DFT results

With r²SCAN, we obtain for Mg2Au8Sn (Immm) a DOS at E_F with SOC of 0.29 per eV per atom. Calculations on Pd3AgAu4 (I4/mmm) with r²SCAN yield a DOS at E_F with SOC of 0.35 per eV per atom.